compound; symmetry; theory; remark; result
W2MoCrN4; P-3m1, trigonal; r²SCAN; doubtful: the average over energy may be far from the value at the Fermi level itself, and can even change the other way; density of states within about 0.2 eV of the Fermi level 0.435 states/eV per atom
Fe3Co2Mn; P-3m1, trigonal; PBE; -; net magnetic moment 2.04 μB/atom